{"formula": "BiCo6InN2", "sg": "P4/mmm", "xc": "RPBE", "net magnetic moment μ [μ_B/atom]": 0.56}
{"formula": "tetragonal Ca2TiCrO6", "sg": "P4/mmm", "case": "at 8 GPa", "xc": "PBE", "net magnetic moment μ [μ_B/atom]": 0.20}
{"formula": "beta-Co", "xc": "TPSS", "net magnetic moment μ [μ_B/atom]": 1.69, "measured": "saturation moment per atom 1.7 μB (close-packed cubic)"}
{"formula": "hexagonal TiReS2Se2", "sg": "P-6m2", "xc": "PBE+D3(BJ)", "net magnetic moment μ [μ_B/atom]": 0.13}
{"formula": "tetragonal Mn3Co3Pt2", "sg": "P4mm", "case": "-1.2% uniaxial strain along [110]", "xc": "r2SCAN", "remark": "not the ground state", "net magnetic moment μ [μ_B/atom]": 2.25}
{"formula": "hcp Ni", "sg": "P6_3/mmc", "xc": "WC+SOC", "net magnetic moment μ [μ_B/atom]": 0.64, "measured": "Ni (fcc, Fm-3m): saturation moment per atom 0.61 μB"}
{"formula": "Mo6NiSe8", "sg": "R-3", "xc": "PBEsol", "net magnetic moment μ [μ_B/atom]": 0.02}
{"formula": "C15 ZrFe2", "sg": "Fd-3m", "xc": "WC", "net magnetic moment μ [μ_B/atom]": 1.00, "measured": "saturation moment per atom 1.07 μB (C15)"}